Within r2SCAN+rVV10, the (10$\bar{1}$0) surface plane of rubidium lithium chromium bromide (Rb$_2$LiCrBr$_6$) (P$\bar{3}$m1, No. 164) (t$_{film}$ = 6.3 Å) is found to have a largest spin moment on one atom of 2.948 μB.
VOF(001) surface (Pnma, No. 62) (t$_{film}$ = 10.3 Å) was studied in GGA-PBEsol, where its largest spin moment on one atom equals 1.634 μB.